DFT results

Q: What does DFT (r2SCAN) give for LiPbNdIrO6 [P21]?
A: The formation enthalpy is -1.9 eV/atom.

Task: estimate the DFT (r2SCAN) result for BeB$_9$O$_{13}$(OH)$_3$ [P1, #1].
Answer: formation enthalpy -2.3 eV/atom

Q: What does DFT (r2SCAN) give for La8MgNi6 [R-3] (no spin)?
A: The formation enthalpy is -0.2 eV/atom.

Q: What does DFT (r2SCAN) give for Ba2HfNbTe6 [P-1]?
A: The formation enthalpy is -1.3 eV/atom.

Task: estimate the DFT (r2SCAN) result for FePd$_2$ [Fddd, #70].
Answer: formation enthalpy -0.1 eV/atom

Task: estimate the r2SCAN+rVV10 result for orthorhombic CoSe$_2$ [Pnnm, #58].
Answer: formation enthalpy -0.4 eV/atom
Experimentally, CoSe2 (Pa-3) has a formation enthalpy of -92.5 kJ/mol (298.15 K, from cell measurements at 343 to 431 K, electrochemical cell).

Task: estimate the r2SCAN+rVV10 result for Ti$_3$AlP$_4$ [P3m1, #156].
Answer: formation enthalpy -1.1 eV/atom

Q: What does r2SCAN+rVV10 give for MgSeO$_3$ [P$\bar{1}$, #2]?
A: The formation enthalpy is -1.8 eV/atom.
Experimentally, MgSeO3 (amorphous) has a formation enthalpy of -892.22 kJ/mol (298 K).

Q: What does DFT (r2SCAN) give for Y$_4$PdPt [Pmc2$_1$, #26]?
A: The formation enthalpy is -0.8 eV/atom.

Task: estimate the r2SCAN+rVV10 result for RhNbF$_8$ [P$\bar{1}$, #2].
Answer: formation enthalpy -2.7 eV/atom

Q: What does DFT (r2SCAN) give for MnFe [P4/mmm, #123]?
A: The formation enthalpy is 0.1 eV/atom.

Task: estimate the r2SCAN+rVV10 result for Sc$_3$Si$_4$Bi$_3$ [P2/m, #10].
Answer: formation enthalpy -0.5 eV/atom

Task: estimate the r2SCAN+rVV10 result for ZrVSbO$_7$ [P2$_1$/m, #11].
Answer: formation enthalpy -2.6 eV/atom

Q: What does DFT (r2SCAN) give for MgMn$_3$CoNi$_3$ [R$\bar{3}$m, #166]?
A: The formation enthalpy is -0.2 eV/atom.

Q: What does r2SCAN+rVV10 give for RbLiHfTeO6 [R3]?
A: The formation enthalpy is -2.2 eV/atom.

Task: estimate the DFT (r2SCAN) result for Zn$_3$GeO$_5$ [Cc, #9].
Answer: formation enthalpy -1.6 eV/atom

Q: What does r2SCAN+rVV10 give for AlBSF$_4$ [P$\bar{1}$, #2]?
A: The formation enthalpy is -2.9 eV/atom.

Q: What does DFT (r2SCAN) give for YSi$_2$N$_3$ [Amm2, #38]?
A: The formation enthalpy is -1.4 eV/atom.

Task: estimate the DFT (r2SCAN) result for CaSc$_2$Ni [Pmc2$_1$, #26].
Answer: formation enthalpy -0.2 eV/atom

Q: What does r2SCAN+U give for CuMgFeO$_3$ [P4/nmm, #129]?
A: The formation enthalpy is -1.7 eV/atom.

Q: What does DFT (r2SCAN) give for MgW$_2$N$_4$ [R$\bar{3}$m, #166]?
A: The formation enthalpy is -0.8 eV/atom.

Q: What does r2SCAN+rVV10 give for MgSiO2(TeO3) [Pbcn]?
A: The formation enthalpy is -2.3 eV/atom.

Task: estimate the DFT (r2SCAN) result for Sr$_9$LaNi$_5$O$_{20}$ [I4, #79].
Answer: formation enthalpy -2.3 eV/atom

Task: estimate the DFT (r2SCAN) result for Na$_8$Sn$_4$O$_{11}$ [P1, #1].
Answer: formation enthalpy -1.8 eV/atom